Calculated properties

formula; symmetry; method; bulk modulus [GPa]; expt.
Ir4CrV3; P4/mmm, tetragonal; r2SCAN; 276; -
Sm3Ga5O12; Ia-3d; r2SCAN; 174; bulk modulus 169.27 GPa (garnet, cubic, 293 K, adiabatic, from single-crystal elastic constants, ultrasonic pulse)
TaThC2; Pnma, orthorhombic; r2SCAN; 212; -
Ag32WY31; Im-3m, cubic; r2SCAN; 74; -